Simulation summary

| Crystal | Space group | Case | Theory | Remark | Result |
|---|---|---|---|---|---|
| Sr2Ag2Ge | - | thin (010)-oriented layer, about 12 Å thick (on the ordered crystal's own axes), with Cd for the outermost Ag | r2SCAN | - | DOS near EF (about ±0.2 eV) 0.385 states/eV per atom |
| sulphotsumoite (Bi3Te2S) | - | Ru substituting for Bi (next to 3 S), 1 in 18 | PET-OMAD-S (machine-learned potential) | doubtful: it includes the strain energy of another functional's geometry | substitution energy E_sub 0.77 eV |
| Ca2CuF8 | C2/m, #12 | - | HSE06 | - | magnetic moment per atom 0.09 μ_B/atom |
| MnPd4Al5 | P4/mmm, #123 | (110)-oriented surface, 8.5 Å film | HSE06 | doubtful | workfunction 4.78 eV |
| Ti3Ru | P4/mmm, #123 | (110)-oriented surface, 4.3 Å film | r2SCAN | - | workfunction 4.12 eV |
| post-perovskite MgSiO3 | - | Pd substituting for Mg, 1 in 12 | r²SCAN+D3(BJ) | - | substitution energy E_sub 7.17 eV |
| TiAl2 | I4/mmm | neutral Ti vacancy, 27-atom cell, Ti-rich | LDA | doubtful: it includes the strain energy of another functional's geometry | defect formation energy 1.95 eV |
| SrSi2 | R-3m, #166 | neutral vacant Sr site, 24-atom cell, Si-rich | PET-MAD-S 1.6 (machine-learned potential) | - | defect formation energy 1.12 eV |
| PtAuAgZn | P4mm, #99 | Fe substituting for Pt, 1 in 8 | HSE12s | - | DOS near EF (about ±0.4 eV) 0.239 states/eV per atom; electron spin polarization in an energy window around EF -4.04 %; cell spin magnetic moment 3.727 Bohr magnetons; max. atomic spin moment ms 3.700 Bohr magnetons |
| Fr2AsP2 | Fmmm, #69 | neutral P antisite on the As site, 30-atom cell, from the pure elements | vdW-DF2 | doubtful: it includes the strain energy of another functional's geometry | defect formation energy -0.25 eV |
| MnFe3PdNi | Pm, #6 | Au substituting for Pd, 1 in 6 | HSE06 | doubtful: it includes the strain energy of another functional's geometry | substitution energy E_sub 0.66 eV |
| KZnSb | P-6m2, #187 | Al substituting for Zn, 1 in 8 | MACE-MPA-0 (machine-learned potential) | - | substitution energy E_sub 0.57 eV |
| BaFeO6I | P312, #149 | neutral interstitial I, 27-atom cell | HSE06 | not the ground state | computed max. energy gap near EF 1.616 eV; computed energy of the lowest unoccupied state relative to the highest occupied state 0.721 eV; cell spin magnetic moment 14 Bohr magnetons; max. atomic spin moment ms 4.095 Bohr magnetons |
| In4AlN5 | I-4m2, #119 | - | MACE-MPA-0 (machine-learned potential) | - | elastic stiffness constant C44 77.08 GPa; Poisson's ratio (Hill) 0.313; Vickers hardness (empirical model) 8.256 GPa; vL (polycrystal) 5.676 km/s; aggregate shear-wave velocity VS 2.963 km/s; Debye temperature from elastic constants 401.7 K |
| Ta4AlC3 | P63/mmc | Na substituting for Ta (3-fold site), 12.5% Na | PBEsol | - | DOS near EF (about ±0.4 eV) 0.296 states/eV per atom |
| Ru3CuAl2 | P-3m1, #164 | - | PBEsol | - | bulk modulus B 227 GPa |
| Y4Zr4Bi3Sb | Amm2, #38 | - | r2SCAN | - | V/N 26.3 Å^3/atom |
| InBNP | Cm, #8 | - | PET-MAD-S 1.6 (machine-learned potential) | - | softest optical mode frequency at q = 0 (negative if unstable) 67.48 cm^-1 |
| TbScGe | - | thin (001)-oriented layer, about 8 Å thick, with Lu for the outermost Tb | SCAN+rVV10 | - | DOS near EF (about ±0.2 eV) 1.313 states/eV per atom |
| Y4CNO2 | I4/mmm, #139 | neutral vacant Y site (next to 1 C, 1 N and 4 O), 32-atom cell, from the pure elements | MS0 | doubtful: it includes the strain energy of another functional's geometry | defect formation energy 1.91 eV |
| Cd2OSe | Pnma, #62 | (100)-oriented surface, 9.0 Å film | HSE06 | - | electron affinity (EA) 4.38 eV |
| IrNi | R-3m, #166 | - | SCAN+rVV10 | - | DOS near EF (about ±0.2 eV) 1.252 states/eV per atom; ⟨vF⟩ 4.053 10⁵ m/s |
| RuCoNi | C2/m | - | r2SCAN | - | ΔHf 0.16 eV/atom |
| Ag4Si | P-421c, #114 | - | v2-sregTM | - | computed VBM–CBM gap 0.00 eV |